NaIBr2 (P63/mmc), (11-20) surface, 11.5 Å film by r²SCAN+D3(BJ) => IP 6.00 eV
triclinic CuNb2O6 (copper niobate) (P-1, no. 2), (1 0 0)-oriented surface, 3.6 Å film by r²SCAN+D3(BJ) (remark: not the ground state) => largest local magnetic moment (spin contribution) 0.677 μB
tetragonal Ta2WCo9 (P4/mmm, no. 123), neutral Vac_Ta center, 48-atom cell by DFT-r2SCAN (remark: doubtful: the cells may be in different spin or electronic states, so their differences needn't come from the stated change) => electronic density of states near the Fermi level (within about 0.4 eV) 0.595 states/eV per atom, total magnetic moment per cell 23.11 μB
tetragonal Sc5RhAg4 (P4/mmm, no. 123) by DFT-r2SCAN => atomic volume 19.2 Å3/atom
TiNiCuZn (F-43m) by DFT-PBEsol => electronic density of states near the Fermi level (within about 0.4 eV) 0.707 states/eV per atom
HgZn3Se4 (P3m1), Ag substituting for Hg, 1 in 4 by PBEsol+D3 (remark: doubtful: the moment doesn't fit the electron count, so bands are partly filled on this k-mesh) => total magnetic moment per cell 0.554 μB, largest local magnetic moment (spin contribution) 0.068 μB
triclinic Ga2Al2TeSe5 (P1, no. 1) by DFT-r2SCAN => heat of formation -0.77 eV per atom
rhombohedral Pd4In3 (R-3, no. 148), Zn_In center, 1 in 12 by r²SCAN+rVV10 (remark: doubtful: it includes the strain energy of another functional's geometry) => substitution energy 0.19 eV
triclinic In3Ga2AlAs6 (P1, no. 1), P_As center (site 1 of 3), 1 in 18 by DFT (LDA) (remark: doubtful: it includes the strain energy of another functional's geometry) => substitution energy -0.06 eV
trigonal NbW2S3Se3 (P3m1, no. 156), neutral Vac_Se center (site 1 of 3), 36-atom cell, from the pure elements by DFT (LDA) (remark: doubtful: it includes the strain energy of another functional's geometry) => ΔE_f 2.29 eV
monoclinic Nb4Au(0 0 1) surface (C2/m, no. 12), 10.8 Å film by DFT (LDA) => electronic density of states near the Fermi level (within about 0.2 eV) 1.096 states/eV per atom
γ-Nb4N3, Mg_Nb center (4-fold site), 1 in 20 by N12 => electronic density of states near the Fermi level (within about 0.4 eV) 0.418 states/eV per atom